## mercury-doped GaSb (F-43m) with a dopant concentration of 5.5×10²⁰ atoms/cm³ (3.12% of the gallium replaced), periodic array of neutral dopants, at the undoped r2SCAN+rVV10 lattice, site symmetry -43m
r²SCAN results
remark: not checked against measurements
avg. NN bond length at the Hg atom: 2.732 Å
Hg displacement from the substitutional site: 0.00 Å
mean radius R$_{1}$ of the replaced atom's first coordination shell in the dopant-free host: 2.643 Å